{"compound": "oxygen vacancy near the Al2O3/GaN(0001) interface", "system": "a-Al2O3 on Ga-face GaN(0001), interface 1, 0.8 Å into the a-Al2O3, 2 Al + 1 Ga neighbours", "method": "HISS", "remark": "one site in one model; a lower structure may be missing; the same calculation in HSE06 missed its lab check", "transition level above valence band of GaN (+2/0) [eV]": 2.47}
{"compound": "gas-phase dissociative ionization e⁻ + BMe2(NEtMe) → BMe(NEtMe)⁺ + CH3 + 2 e⁻", "method": "CCSD(T)//ωB97X-D3(BJ)", "remark": "not checked against measurements", "thermochemical threshold energy at 0 K [eV]": 9.89}
{"compound": "beta-N4Si3", "system": "V_N-C_Si pair, charge +1, on the N site with 3 Si at 1.73 Å, atom: N with 1 C at 1.40 Å and 2 Si at 1.82 to 1.84 Å, 1.4 Å from the defect", "method": "r2SCAN", "remark": "the vacancy's electrons may be shared out unevenly", "Bader charge of N (ground state) [e]": -1.81, "change in the Bader charge of N (from the perfect crystal) [e]": 0.50}
{"compound": "In-Ga-Zn oxide (amorphous, 1:4:1 metal atomic ratio)", "system": "14 O atoms (those within 4 Å of the defect) at an O vacancy holding one H (charge +1; as H on metal; the missing O was bonded to 3 Ga; nearest metals Ga at 1.8 Å, Ga at 2.3 Å, Ga at 2.8 Å, Ga at 3.0 Å and Ga at 3.1 Å)", "method": "r2SCAN", "remark": "not checked against measurements; a learned potential made the glass; without the cell's charged background, about 0.2 eV higher per unit of positive charge", "mean initial-state O 1s binding-energy shift (relative to the same atoms without the defect) [eV]": -0.03}
{"compound": "model native oxide of Cu: Cu2O(100), bridging OH coverage 5.6 per nm²", "system": "HfCl4 adsorbed on a full inhibitor layer of bis(dimethylamino)dimethylsilane (bound by SiMe2(NMe2)2 + H* → SiC4H12N* + C2H7N; 1.4 per nm²), less one molecule per cell,, supercell area 1.43 nm², p_gas = 10 Pa", "method": "transition-state theory on HSE06-D3(BJ)//r2SCAN+rVV10", "remark": "not checked against measurements; with estimated vibrations", "log10 of the equilibrium fractional coverage by the intact molecule, ignoring reactions (250 °C)": 0.0}
{"compound": "polar orthorhombic (Pca21) Hf0.5Zr0.5O2 with Be on 3.12% of the cation sites and compensating vacancies on 1.56% of the O sites", "system": "zero stress, single Zr16Hf15BeO63 SQS, single domain, axis 1 ∥ long axis, axis 3 ∥ P (fluorite reference)", "method": "r2SCAN", "remark": "not checked against measurements", "piezoelectric constant e33 [C/m²]": -1.21, "piezoelectric constant e31 [C/m²]": -1.61, "piezoelectric constant e32 [C/m²]": -1.52, "piezoelectric constant e15 [C/m²]": -0.24, "piezoelectric constant e24 [C/m²]": 0.67}
{"compound": "the gas-phase dissociation GaCl2I → GaClI + Cl", "method": "CCSD(T)//ωB97X-D3(BJ)", "remark": "not checked against measurements", "bond dissociation energy at 0 K [eV]": 4.07}
{"compound": "Mo(110)-(2×1)-O (θ = 1/2, 3-fold hollow sites)", "system": "surface Mo atom (bonded to O and 10 Mo, and to O of the adsorbate; 1.1 Å below the adsorbate-free surface's top heavy atom) beside reacted acetylacetone (enol) (split into C5H7O2 (on Mo) and H (on Mo)), coverage 0.89 × 10¹⁴ cm⁻²", "method": "RPBE ΔSCF on r2SCAN+rVV10 geometries", "remark": "its lab check passed, but had no case like this; other products may be lower", "core-level Mo 3d5/2 binding energy (from the Fermi level, calibrated to one measured line) [eV]": 228.10, "core-level Mo 3d5/2 binding-energy shift (relative to the substrate's own line) [eV]": 0.21}
{"compound": "sinoite (N2OSi2)", "system": "point defect O_N, charge -1, atom: Si with 2 O at 1.70 to 1.71 Å, 2 N at 1.83 to 1.85 Å and 1 Si at 2.49 Å, 1.4 Å from the defect", "method": "PBEsol ΔSCF on r2SCAN geometries", "remark": "such values missed their lab check; the frozen core may make Si's shifts 10 to 20% too large", "core-level Si 2p binding-energy shift (relative to the perfect crystal) [eV]": -1.12}
{"compound": "Ru adatom on Ru(0001) at a B step with a triangular microfacet and W at every third edge site", "method": "transition-state theory on RPBE with PBEsol's prefactor", "remark": "the same calculation in r2SCAN+rVV10 missed its lab check on barriers; the added element's arrangement is assumed", "rate per path of descending the step by a hop (25 °C) [s⁻¹]": 320, "rate per path of descending the step by a hop (100 °C) [s⁻¹]": 32000, "rate per path of descending the step by a hop (250 °C) [s⁻¹]": 6.1e+06, "rate per path of descending the step by a hop (400 °C) [s⁻¹]": 1.1e+08}
{"compound": "the gas-phase oxidative addition Rh(CH2CHCH2)(CO)2 + H2 → RhH2(CH2CHCH2)(CO)2", "method": "PW6B95-D3(BJ)//ωB97X-D3(BJ)", "remark": "the same calculation in ωB97M-V missed its lab check on activation energies", "transition-state enthalpy at 298 K (relative to the separated reactants, singlet path, step 2 of 2) [kJ/mol]": 59.5}
{"compound": "a-SiO2 with 4.1 OH/nm²", "system": "etch step (*O)2SiF2 + HF(g) + HF(g) → (*O)SiF3 + *OH + HF(g) (HF breaking the Si-O back bond, with a second HF as the proton's relay), site with one Si atom initially bonded to two F (1.58, 1.58 Å) and two O (1.59, 1.61 Å), 1.45 nm² surface cell", "method": "transition-state theory on r2SCAN+rVV10", "remark": "this method missed its lab check on barriers; one patch of a glass that a learned potential made; one site of one small amorphous model; the reference surface relaxed to a lower form; the surface is metastable, as it has a lower form", "log10 of the rate constant of crossing the barrier in s⁻¹ (from the adsorbed state, 25 °C)": 0.1, "log10 of the rate constant of crossing the barrier in s⁻¹ (from the adsorbed state, 250 °C)": 4.8, "log10 of the rate constant of crossing the barrier in s⁻¹ (from the adsorbed state, 600 °C)": 7.2}
{"compound": "TiN (100), bare", "system": "(tert-butyl)(dimethylamino)dimethylsilane adsorbed, 1.16 nm² periodic slab model", "method": "transition-state theory on rev-vdW-DF2//r2SCAN+rVV10", "remark": "not checked against measurements", "Arrhenius activation energy of molecular desorption (250 °C) [eV]": 0.76, "log10 of the rate constant of molecular desorption in s⁻¹ (150 °C)": 10.5, "log10 of the rate constant of molecular desorption in s⁻¹ (250 °C)": 12.3}
{"compound": "In-Ga-Zn oxide (amorphous, 1:2:1 metal atomic ratio)", "system": "O atom (bonded to 1 In, 1 Ga and 1 Zn; 3.61 Å from the defect) at an O vacancy holding two H (charge 0; as two H on metals; the missing O was bonded to 3 In; nearest metals In at 2.1 Å, In at 2.1 Å, In at 2.1 Å, Ga at 3.2 Å and Zn at 3.7 Å)", "method": "r2SCAN", "remark": "such values missed their lab check; a learned potential made the glass; the sign means little, as η is near 1", "quadrupole coupling C_Q of ¹⁷O [MHz]": 4.07, "field-gradient asymmetry η": 0.93}
{"compound": "gas-phase dissociative ionization e⁻ + Ti(C5Me5)(OMe)3 → Ti(OMe)3⁺ + C5Me5 + 2 e⁻", "method": "r2SCAN-D4//ωB97X-D3(BJ)", "remark": "not checked against measurements", "thermochemical threshold energy at 0 K [eV]": 9.37}
{"compound": "wurtzite AlN with Lu on 16.7% of the cation sites", "system": "(0001) film at +3% biaxial strain, one quasi-random Al40Lu8N48 cell, single domain", "method": "r2SCAN+rVV10", "remark": "not checked against measurements", "piezoelectric constant e33 [C/m²]": 2.56, "piezoelectric constant e31 [C/m²]": -0.57, "piezoelectric constant e15 [C/m²]": -0.12, "piezoelectric constant e31,f of a clamped film [C/m²]": -1.85}
{"compound": "Al", "space_group": "Fm-3m", "system": "interstitial B, most stable site, B next to 6 Al, B taken from B2H6 with release of H2", "method": "r2SCAN", "remark": "this method missed its lab check on heats of solution", "solution energy (without zero-point energy) [eV]": 1.66, "solution energy (with zero-point energy) [eV]": 1.32}
{"compound": "Ga in place of one Al atom 5.8 Å below the Al-terminated RuAl(100) surface", "method": "BEEF-vdW on rescaled rev-vdW-DF2 geometries", "remark": "the same calculation in rev-vdW-DF2 missed its lab check on pure metals", "substitution energy (Ga taken from gaseous GaH3 minus 3/2 H2, Al returned to solid Al) [eV]": -0.59}
{"compound": "wurtzite GaN", "space_group": "No. 186", "system": "point defect Cu_Ga, ground-state configuration in each charge state", "method": "DD-r2SCAN", "remark": "not checked against measurements", "transition level above valence band (0/-1) [eV]": 1.32, "pressure coefficient of the transition level's height above the valence band (0/-1) [meV/GPa]": 9, "pressure coefficient of the transition level's depth below the conduction band (0/-1) [meV/GPa]": 29}
{"compound": "[CuF3(H2O)]− in water", "system": "square planar, doublet", "method": "B3LYP-D4/C-PCM with no outer waters", "O-H bond length of the most positive H [Å]": 0.972, "zero-point energy [kJ/mol]": 76.4, "coordination number of Cu": 4}
{"compound": "clean (100) surface of silicon with p(2×2) ordering of buckled dimers", "system": "surface Si atom (bonded to 3 Si, and to C of the adsorbate; 0.4 Å below the adsorbate-free surface's top heavy atom; one of 2 alike) beside intact adsorbed CF2, coverage 0.85 × 10¹⁴ cm⁻²", "method": "r2SCAN+rVV10", "shortest bond length Si-Si [Å]": 2.35, "longest bond length Si-Si [Å]": 2.37, "bond length Si-C (to the adsorbate) [Å]": 1.96}
{"compound": "Al3Lu", "space_group": "Pm-3m", "system": "Lu on Al's site", "method": "r2SCAN + dilute-defect thermodynamics", "remark": "not checked against measurements", "effective (Arrhenius) formation energy at 300 °C (stoichiometric crystal) [eV]": 2.24, "effective (Arrhenius) formation energy at 300 °C (0.2 at.% excess Al) [eV]": 3.99, "effective (Arrhenius) formation energy at 300 °C (0.2 at.% excess Lu) [eV]": 0.00}
{"compound": "AlMe3 adsorbed on GaAs(110), with one OH on each top Ga and one H on each top As", "system": "undissociated, 0.74 molecules/nm²", "method": "RPBE-D3//r2SCAN+rVV10", "remark": "not checked against measurements; the surface is metastable, as it has a lower form; at best metastable, as a reacted form is lower in r2SCAN+rVV10", "adsorption energy (against half a free Al2Me6 molecule) [eV]": -0.93}
{"compound": "h-BN", "space_group": "P63/mmc", "system": "Er on B's site, with the pure elements as reservoirs", "method": "HSE06", "remark": "the guest's 4f shell is frozen; not checked against measurements", "formation energy with Fermi level in mid gap [eV]": 3.73, "most stable charge with Fermi level in mid gap [e]": 0.00, "formation energy with Fermi level at valence band top (charge +1) [eV]": 3.13, "formation energy with Fermi level at valence band top (charge 0) [eV]": 3.73, "formation energy with Fermi level at valence band top (charge -1) [eV]": 8.85}